Calculated properties

compound, symmetry, system, method, remark, heat of formation [eV per atom]
Sc3IrRhSn, I4/mmm, -, optB88-vdW, doubtful: it includes the strain energy of another functional's geometry, -0.94
SrBiF5, Immm, -, PBEsol, -, -2.95
Mg3CdHf4Co6, Pm, -, rVV10, -, -0.06
Ni4Cu3Zn, I4/mmm, -, LAK, doubtful: it includes the strain energy of another functional's geometry, 0.07
Ge2SeTe, R3m, "R3m ordering, 55% unlike pairs", r²SCAN+rVV10, -, -0.06
ZrTiN2, C2, -, LDA, doubtful: it includes the strain energy of another functional's geometry, -2.35
Cr6SnP, Pm-3, -, RPA@r²SCAN, -, 0.00
AlBPSb, Pm, -, HSE06, doubtful: it includes the strain energy of another functional's geometry, -0.02
SnTiSSe3, Pm, -, rev-vdW-DF2, -, -0.74
Pd2Sn, P6_3/mmc, -, PBEsol, -, -0.55
In2Al5As4Sb3, R3m, -, PET-OMat-S (machine-learned potential), -, -0.25
Fe3Pt, P2/m, -, r2SCAN, doubtful: it includes the strain energy of another functional's geometry, -0.13